Computed values

1. freestanding (010)-oriented ZrO₂ thin film 6 cation layers thick, cut from the ferroelectric orthorhombic Pca2_1 phase, polar c axis, 2×1 surface cell (54 Å²), unpassivated, 1 Sr_Zr + 1 V_O per cell, Sr in the subsurface (second) cation layer: r2SCAN+rVV10 (remark: this method missed its lab check; includes a rearrangement of a face with the dopants in the middle) segregation energy from the film's middle (negative if favorable) 0.221 eV per Sr